r2SCAN run on Li₂Mg₃CdSc₂Te₈ (C2, monoclinic) finished: calculated band gap = 2.31 eV
TM run on CdSn₅Se₆ (010) (C2/m, monoclinic), film thickness 6.3 Å finished: calculated band gap = 0.00 eV
LDA run on Mg₄YCu₂ (R3̄m, rhombohedral) finished: calculated band gap = 0.00 eV
HSE06 run on Hf4CN (I41md), (110) surface, 10.7 Å film finished: calculated band gap = 0.00 eV
evGW0@r²SCAN run on K₂SnBr₄ (100) (C2/m, monoclinic), film thickness 6.2 Å finished: calculated band gap = 5.44 eV
HSE06 run on Ca₃Pt₄Si₂ (010) (C2/m, monoclinic), film thickness 4.2 Å finished: calculated band gap = 0.00 eV
PBEsol run on PtPd₂Te₆ (R3̄, rhombohedral) finished: calculated band gap = 0.00 eV
HSE06 run on Pt₃In₈Ga (111) (Pm3̄m, cubic), film thickness 7.4 Å finished: calculated band gap = 0.00 eV
SCAN+rVV10 run on Ti₃V₅Cr₁₆ (P4̄3m, cubic) finished: calculated band gap = 0.00 eV
rev-vdW-DF2 run on Sc₂S₂Te (Immm, orthorhombic) finished: calculated band gap = 0.82 eV
HSE06 run on Ag₂SiS₃ (Cmc2₁, orthorhombic) finished: calculated band gap = 2.44 eV
r²SCANh run on Mg₃NiO₄ (Cmmm, orthorhombic) finished: calculated band gap = 4.37 eV
r2SCAN run on NbCu₂ (100) (I4/mmm, tetragonal), film thickness 8.1 Å finished: calculated band gap = 0.00 eV
PBEsol run on ZrRuNiIn (F-43m), (110) surface, 4.5 Å film finished: calculated band gap = 0.00 eV
r2SCAN run on Ruddlesden-Popper Ba2SnO4 (I4/mmm), (100) surface, 6.2 Å film finished: calculated band gap = 2.09 eV
r2SCAN run on Ti₂TaMn (110) (P4/mmm, tetragonal), film thickness 4.2 Å finished: calculated band gap = 0.00 eV
HISS run on Sc₃AsS (P2₁/m, monoclinic) finished: calculated band gap = 0.00 eV
BLYP run on Sc₃Au₂AlZn₃ (Cm, monoclinic) finished: calculated band gap = 0.00 eV
HSE06 run on Cd₂Zn₃S₂Te₃ (Cm, monoclinic) finished: calculated band gap = 0.95 eV
HSE06 run on CaSn₂P₂ (R3̄m, rhombohedral) finished: calculated band gap = 0.00 eV
HISS run on FeBi₂F₈ (110) (C2/m, monoclinic), film thickness 11.5 Å finished: calculated band gap = 4.55 eV
HSE12s+SOC run on Mg2PdAu3Zn10 (Cm) finished: calculated band gap = 0.00 eV
HSE06 run on Ca₈PN₄ (F4̄3m, cubic) finished: calculated band gap = 0.00 eV
r²SCAN+SOC run on Zr₃NbC₂N₂ (R3̄m, rhombohedral) finished: calculated band gap = 0.00 eV